Computed values

1. Cu₂MnSbO₄ (#164): r²SCAN+U net spin moment 0.5 μ_B/atom